Simulation summary

trigonal Pb₅CdSeTe₅ (P3m1, #156); HSE06 hybrid DFT; electron effective mass 0.15 m_e
monoclinic C₂₆H₈F₄N₄S₂ (P2₁/c, #14), pressurized to 0.5 GPa; r2SCAN meta-GGA (remark: doubtful); electron effective mass 2.00 m_e